Calculated properties

zirconium tin oxide Zr<sub>3</sub>SnO<sub>8</sub> (I-42m, #121) by DFT-r2SCAN => theoretical density 6.318 g/cm³, mean nearest-neighbour distance 2.038 angstrom, a-axis lattice constant 5.094 angstrom, c-axis lattice parameter 10.54 angstrom, mean nearest-neighbour (NN) distance of zirconium for a coordination number of 4 2.097 angstrom, mean nearest-neighbour (NN) distance of tin for a coordination number of 4 1.977 angstrom
SnGe2SiO8 (P-1) by rigid-ion Morse (force field) => volume per atom 9.7 Å³/atom
(100)-oriented ordered In<sub>0.4</sub>Ga<sub>0.6</sub>Sb surface (Imm2, #44), 4.4 Å film by MACE-MPA-0 (machine-learned potential) => surface energy σ 0.35 J m-2
TiRuRhAl intermetallic (P4mm, #99) by PET-MAD-S 1.6 (machine-learned potential) => B<sub>0</sub> 183 GPa
calcium hafnium zirconium sulfide Ca<sub>4</sub>HfZr<sub>3</sub>S<sub>12</sub> (Pm, #6) by MACE-MPA-0 (machine-learned potential) => ΔE<sub>f</sub> -1.74 eV/atom
(11-20)-oriented ordered Mg<sub>0.5</sub>Zn<sub>0.5</sub>Se surface (R3m, #160), 8.2 Å film by DFT-PBEsol => calculated E<sub>g</sub> 2.26 eV
(10-10)-oriented 1T-PdTe<sub>2</sub> surface, 17.7 Å film by WC => near-Fermi-level density of states (DOS, window half-width ≈ 0.2 eV) 0.436 states/eV per atom
AgBiAsI (R3m, #160), neutral vacant As site (Va<sub>As</sub>), 28-atom cell by DFT-PBE => average displacement of first-nearest-neighbor atoms away from the defect site -0.603 angstrom, greatest distance moved by any host atom 1.021 angstrom
(001)-oriented Al<sub>4</sub>GeO<sub>8</sub> surface (C2/m, #12), 15.1 Å film by rigid-ion Morse (force field) => surface energy σ 2.41 J m-2
wurtzite AlP (P63mc), neutral Al interstitial, 36-atom cell, Al-rich by DFT-PBEsol => E<sub>f</sub> 2.96 eV
Hf<sub>3</sub>ZrCN<sub>3</sub> (Pmm2, #25), neutral vacant Zr site (Va<sub>Zr</sub>), 32-atom cell by DFT-r2SCAN => near-Fermi-level density of states (DOS, window half-width ≈ 0.4 eV) 0.211 states/eV per atom
(100)-oriented orthorhombic NiGe surface, 5.3 Å film by DFT-PBEsol => mean nearest-neighbour distance 2.329 angstrom, vertical distance between the film's topmost and bottommost nuclei 4.655 angstrom, minimum distance between any two atoms 2.294 angstrom